First-principles data

MgCu5Sn in P4/mmm; rVV10; bulk modulus: 87 GPa
tetragonal BaZrS₃; PBEsol; bulk modulus: 76 GPa